Computed values

## the aqueous cleavage of the Si-B bond of Si(OH)3-BH3⁻ (a cluster model of boron-doped silicon) by HF2⁻, 3 further explicit waters, etchant at 1 mol/L, direct path with no adduct
ωB97M-V/SMD//B3LYP-D4 results
remark: this method missed its lab check; continuum solvation is poor at so high a charge
electronic energy of the reactant complex relative to the isolated reactants: -47.9 kJ/mol
electronic energy of the first transition state relative to the separated reactants (H transfer): 35.2 kJ/mol
electronic energy of the intermediate relative to the separated reactants (with the bond whole): -17.7 kJ/mol
electronic energy of the second transition state relative to the separated reactants (Si-F forms and Si-B breaks): 3.0 kJ/mol
product complex (PC) electronic energy relative to infinitely separated reactants: -156.9 kJ/mol

## gaseous WF2(OH), name: difluoro(hydroxo)tungsten
binary-encounter-Bethe (BEB) theory on Hartree-Fock orbitals with an ωB97M-V threshold results
remark: not checked against measurements; Hartree-Fock's electronic state may differ from DFT's; a ground state's spin is unsure
total ionisation cross section σ_ion for 70 eV electrons: 7.94 Å²
total ionisation cross section σ_ion for 100 eV electrons: 8.22 Å²
total ionisation cross section σ_ion for 200 eV electrons: 7.23 Å²
total ionisation cross section σ_ion for 500 eV electrons: 4.63 Å²
total ionisation cross section σ_ion for 1000 eV electrons: 2.91 Å²

## β-Si3N4(0001) termination carrying 6.0 NH2 + 6.0 NH per nm², surface N atom (bonded to H and 2 Si; donating an H bond to N; 1.5 Å below the surface's top heavy atom; one of 9 alike)
r²SCAN ΔSCF on r²SCAN+rVV10 geometries results
remark: its lab check passed, but had no case like this
binding energy Eb of the nitrogen 1s level with respect to the vacuum level on a scale anchored to one measured peak: 400.95 eV
N 1s BE shift from the substrate signal: 0.53 eV
initial-state component of the N 1s binding energy shift with respect to the substrate line: 0.06 eV
N 1s final-state shift vs. the substrate line: 0.47 eV

## interstitial H near the interface of Hf0.5Zr0.5O2/SiO2 on Si(001), 4.8 Å into the amorphous Hf0.5Zr0.5O2 from interface 2, the first interface of SiO2 with Hf0.5Zr0.5O2, bonded to 1 O at charge +1, bonded to 1 Hf + 2 Zr at charge -1
DFT-HSE06 results
remark: one site in one model; one charge is only metastable; the H stays a proton, with its electrons on the stack's own atoms; this method missed its lab check; includes rebonding
mass-weighted displacement ΔQ between charge states 0 and -1: 7.3 amu^½ Å